Simulation summary

Q: What does RPBE//rev-vdW-DF2 give for CCH<sub>2</sub>CH<sub>2</sub>CH(O)CHC/W(110) (remark: the same calculation in rev-vdW-DF2 missed its lab check)?
A: The formation energy w.r.t. CH<sub>4</sub>(g) + H<sub>2</sub>O(g) + H<sub>2</sub>(g) is 5.53 eV.

Task: estimate the HSE06 (relaxed in HSE06) result for one added water molecule (whole or as two hydroxyls) in amorphous In-Ga oxide (In:Ga = 1:1) (mean over sites beside voids, Fermi level at the conduction band minimum, against water vapour) (remark: a learned potential made the glass; not checked against measurements, and a related check on crystals missed; without dispersion).
Answer: formation energy (charge 0, as two hydroxyls) -0.70 eV and formation energy (charge 0, as a whole molecule) -0.35 eV

Task: estimate the DD-PBE0 result for interstitial O in amorphous InGaZnO4 (cooled at 270 K/ps) (at a site where it rests at charge 0 as a peroxide ion, with O bonded to Ga at 2.10 Å, In at 2.19 Å, Ga at 2.28 Å, and O bonded to In at 2.22 Å, In at 2.24 Å, Fermi level at the conduction band minimum, against ½O2) (remark: a learned potential made the glass; not checked against measurements, and a related check on crystals missed; a single hole may be bound too weakly; one site in one model; includes a lasting rearrangement of the glass).
Answer: ΔE<sub>f</sub> (charge -1) -0.35 eV

Task: estimate the r2SCAN+rVV10//rev-vdW-DF2 result for atomic H adsorbed on Ru(0001) precovered with 5.9 I per nm² (1.02 nm² cell) (remark: the same calculation in rev-vdW-DF2 missed its lab check on clean surfaces).
Answer: formation energy relative to H<sub>2</sub>(g) -0.45 eV and change in E<sub>ads</sub> with respect to the pristine surface (positive = less strongly bound) 0.28 eV